DFT results

[PET-OMat-S (machine-learned potential)] orthorhombic Lu3Pb7 (space group Cmmm) (remark: without LO-TO splitting): highest optical phonon frequency at Γ = 107 1/cm
[DFT-PBEsol] La6YSe8 (space group Fm-3m) (remark: without LO-TO splitting): highest optical phonon frequency at Γ = 190 1/cm
[PET-OMat-S+D3(BJ) (machine-learned potential)] rhombohedral Br6Li2Pd (space group R-3) (remark: without LO-TO splitting): highest optical phonon frequency at Γ = 281 1/cm
[PET-OMat-S (machine-learned potential)] Pt5NiGeSi2 (space group I-4m2) (remark: without LO-TO splitting): highest optical phonon frequency at Γ = 380 1/cm